Calculated properties

1. B1 HoAs(100)/orthorhombic YCuS2(100) stack: r²SCAN+rVV10 (remark: this method failed a lab check: work of separation) W_sep 0.872 J m⁻²